Simulation summary

We ran DFT (r2SCAN) on Nd<sub>2</sub>Cu<sub>2</sub>Cd (P4/mbm) and found that its states at the Fermi level is 0.87 per eV per atom.